| formula | symmetry | system | functional | bulk modulus B$_{0}$ [GPa] | lab value |
|---|---|---|---|---|---|
| Sr$_{2}$CdGeN | P2$_{1}$/m, no. 11 | with the lattice vectors of Sr$_{2}$ZnGeN | GGA-PBEsol | 66 | - |
| ordered In$_{0.25}$Sc$_{0.75}$N | Imm2, no. 44 | - | PET-MAD-S 1.6 (machine-learned potential) | 154 | - |
| Ca$_{2}$Mg$_{2}$SiGe | Cm, no. 8 | - | MACE-MPA-0 (machine-learned potential) | 51 | - |
| ScNi$_{3}$Ga$_{2}$ | P6$_{3}$/mmc, no. 194 | - | HSE | 143 | - |
| ZrCo$_{2}$Sb | P6$_{3}$/mmc, no. 194 | - | r²SCAN | 176 | - |
| LaY2Co2B2N3 | I4/mmm | - | PET-OMat-S (machine-learned potential) | 165 | - |
| GeSn6C | Amm2 | - | PET-MAD-S 1.6 (machine-learned potential) | 50 | - |
| Ne | Fm-3m | - | LDA | 9 | Ne (solid, Fm-3m): bulk modulus = 1 GPa |